Ba2SrAl2SnO9 (P-3m1); vdW-DF (remark: doubtful: it includes the strain energy of another functional's geometry); energy of mixing from Sr3Al2SnO9 and Ba3Al2SnO9 in the P-3m1 structure 1.695 meV/atom